With HSE06 hybrid DFT, we obtain for Sc on Al's site next to a vacancy of N in wurtzite AlN [P63mc] (charge 0, spin 1/2, about Cs symmetry, nucleus: Sc with 4 N at 2.08 to 2.88 Å, part of the defect and with the most spin) an atomic spin population (Voronoi partitioning) of 0.362 electrons, a spin-up minus spin-down s occupation in the atom's PAW sphere of 0.006 electrons, a spin-up minus spin-down p occupation in the atom's PAW sphere of 0.031 electrons and a Nd↑ − Nd↓ in the atom's PAW sphere of 0.234 electrons.
With r²SCAN on HSE06 geometries, we obtain for interstitial Au in 4H-SiC [P6_3mc] (4H polytype, charge +2, spin 1/2, about Cs symmetry, nucleus: Si with 4 C at 1.83 to 1.90 Å, 1.83 Å from the atom with the most spin) an atomic spin population (Voronoi partitioning) of 0.009 electrons.
Calculations on F on O's site next to Zr on Hf's site in HfO2 [Pca21] (charge 0, spin 1/2, on the O site with 3 Hf at a mean 2.10 Å, about C1 symmetry, nucleus: Hf with 7 O at 2.05 to 2.23 Å, 3.38 Å from the atom with the most spin) with DD-PBE0 on HSE06 geometries (remark: the electron may be partly the host's own) yield an atomic spin population (Voronoi partitioning) of 0.019 electrons.
With r²SCAN on HSE06 geometries, we obtain for a substitutional Cd impurity in diamond (C) (charge -1, spin 1/2, about C3v symmetry, nucleus: C with 4 C at 1.49 to 1.56 Å, 1.49 Å from the atom with the most spin, mean of 3 alike) an atomic spin population (Voronoi partitioning) of -0.003 electrons.
With DD-PBE0 on HSE06 geometries, we obtain for a Si–vacancy defect pair (Si_Ga–V_Ga) in zinc-blende GaAs [F-43m] (charge 0, spin 1, about C1 symmetry, nucleus: As with 3 Ga at 2.43 to 2.46 Å, 3.66 Å from the atom with the most spin) (remark: the ground state is unsure) an atomic spin population (Voronoi partitioning) of 0.081 electrons.
With HSE06 hybrid DFT, we obtain for an Y–Zr defect pair (Y_La–Zr_La) in A-La2O3 (charge 0, spin 1/2, about Cs symmetry, nucleus: La with 7 O at 2.34 to 2.77 Å, 6.46 Å from the atom with the most spin, mean of 2 alike) (remark: this charge is never the stable one) an atomic spin population (Voronoi partitioning) of 0.004 electrons, a Nd↑ − Nd↓ in the atom's PAW sphere of 0.002 electrons and a f-orbital spin population in the atom's PAW sphere of 0.001 electrons.
Calculations on Pt on Si's site next to interstitial Li in diamond cubic Si [Fd-3m] (charge 0, spin 1/2, about C1 symmetry, nucleus: Pt with 4 Si at 2.34 to 2.36 Å and 1 Li at 2.50 Å, part of the defect and with the most spin) with HSE06 hybrid DFT (remark: the ground state is unsure) yield an atomic spin population (Voronoi partitioning) of 0.238 electrons, a spin-up minus spin-down s occupation in the atom's PAW sphere of -0.001 electrons, a spin-up minus spin-down p occupation in the atom's PAW sphere of 0.025 electrons and a Nd↑ − Nd↓ in the atom's PAW sphere of 0.091 electrons.
With PBEsol on HSE06 geometries, we obtain for Al on Sn's site next to Ga on Sn's site in rutile SnO2 [P42/mnm] (charge -1, spin 1/2, about Cs symmetry, nucleus: Sn with 6 O at 2.06 to 2.09 Å, 4.75 Å from the atom with the most spin) an atomic spin population (Voronoi partitioning) of -0.001 electrons.
Calculations on interstitial Ta in α-Al2O3 [R-3c] (charge +1, spin 1, about S6 symmetry, nucleus: Ta with 6 O at 2.15 Å and 2 Al at 2.30 Å, part of the defect and with the most spin) with r²SCAN on HSE06 geometries yield an atomic spin population (Voronoi partitioning) of 1.312 electrons.
With PBEsol on HSE06 geometries, we obtain for a La–vacancy defect pair (La_Hf–V_O) in HfZrO4 [Pc] (polar orthorhombic phase, Hf and Zr in alternate (001) planes, charge 0, spin 1/2, on the O site with 2 Hf and 1 Zr at a mean 2.11 Å, about C1 symmetry, nucleus: Hf with 6 O at 2.03 to 2.22 Å, 3.6 Å from the atom with the most spin) an atomic spin population (Voronoi partitioning) of 0.142 electrons.
With HSE06 hybrid DFT, we obtain for Sr incorporated on the Zr sublattice in monoclinic ZrO2 [P2_1/c] (charge -1, spin 1/2, about C1 symmetry, nucleus: Sr with 7 O at 2.29 to 2.49 Å, part of the defect, 2.38 Å from the atom with the most spin) (remark: this charge is never the stable one) an atomic spin population (Voronoi partitioning) of 0.017 electrons, a spin-up minus spin-down s occupation in the atom's PAW sphere of 0.007 electrons, a spin-up minus spin-down p occupation in the atom's PAW sphere of 0.010 electrons, a Nd↑ − Nd↓ in the atom's PAW sphere of 0.009 electrons and a f-orbital spin population in the atom's PAW sphere of 0.002 electrons.